First-principles data

r2SCAN-D4//PBE0-D3(BJ) gives the gas-phase reaction ZrCl3(OEt) → ZrCl3(OH) + C2H4 (remark: not checked against measurements) a reaction enthalpy at 298 K of 80.3 kJ mol⁻¹. r2SCAN-D4//ωB97X-D3(BJ) predicts that the gas-phase formation of TiHBr3 and BH2Br from TiBr4 and BH3 via ligand exchange (remark: not checked against measurements) has an enthalpy of reaction at 298 K of 95.4 kJ mol⁻¹.